* monoclinic SbInS3 in P21/m, no. 11: LDA ΔEf -0.5 eV/atom
* wurtz-kesterite CZSiS, (001) in-plane biaxial strain of -0.75%: PBEsol elastic strain energy 0.999 meV per atom, mean in-plane stress σ∥ (positive = tensile) -1.219 GPa
* tetragonal CsKMnF2Cl4 in I-4m2, no. 119: r2SCAN (remark: doubtful) directionally averaged hole effective mass (harmonic mean) 1.467 m₀
* trigonal ordered InP0.5As0.5 in P3m1, no. 156: r2SCAN ρ 5.141 g/cm3, mean nearest-neighbour distance 2.588 angstrom, cell parameter a 4.239 angstrom, c-axis length 13.93 angstrom, average of the 4 shortest interatomic distances from the As site 2.625 angstrom
* Li2TiN2 in P-3m1: r2SCAN calculated bandgap energy 1.2 eV
* tetragonal ordered Hf0.5Zr1.5Ag in P4mm, no. 99: vdW-DF3-opt1 ΔEf -0.1 eV/atom
* MgCd3SeTe3 in R3m: PBEsol conduction-band effective mass 0.08 m₀
* Y4Te3 in R-3m: PET-OMAD-S (machine-learned potential) bulk modulus B0 59 GPa
* orthorhombic Mg2ZnCdHf2O8 in Imm2, no. 44: SevenNet-l3i5 (machine-learned potential) lowest ω_opt(Γ) (< 0 if imaginary) 77.07 cm⁻¹
* pyrite-type MgSe2: WC volume 23 Å3/atom
* cubic VPd2Al in Fm-3m, no. 225, at the lattice parameters of VNi2Al: BLYP DOS within ~0.2 eV of EF 1.068 states/eV per atom, average band velocity magnitude at EF 2.388 10⁵ m/s, spin polarization ratio near the Fermi energy 38.31 %, highest spin moment of any atom 1.324 μ_B
* monoclinic K2YSbTe4 in P2/m, no. 10: r2SCAN (remark: without LO-TO splitting) highest-frequency Γ mode without LO–TO splitting 173 cm⁻¹
* monoclinic SrSnTe2 in Cm, no. 8: HSE06 calculated bandgap energy 1.1 eV
* tetragonal In3WTe2 in I4/mmm, no. 139: PBEsol DOS within ~0.2 eV of EF 0.816 states/eV per atom
* cubic Ta3Pt in Pm-3n, no. 223: PBEsol ΔEf -0.4 eV/atom
* hawleyite (cadmium monosulfide), +0.75% strain applied along the [111] axis: r2SCAN cell parameter a 5.889 angstrom, ρ 4.699 g/cm3, mean nearest-neighbour distance 2.549 angstrom, shortest Cd nearest-neighbour distance 2.549 angstrom, distance from Cd to its farthest first-shell neighbor 2.552 angstrom, ⟨ε⊥⟩ -0.237 % [experiment: unstrained CdS (cubic, F-43m): a = 5.832 Å (300 K), density 4.82 g/cm³]